Simulation summary

We ran HSE03+SOC on tetragonal NbRuNiAl (space group I-4m2, #119) (P = 6 GPa) and found that its density of states within about 0.2 eV of the Fermi level is 0.189 states/eV per atom and its mean Fermi velocity is 2.702 10⁵ m/s.
When hexagonal Re3N (space group P-6m2, #187) is calculated with HISS, the density of states within about 0.2 eV of the Fermi level is 0.343 states/eV per atom and the mean Fermi velocity is 7.354 10⁵ m/s.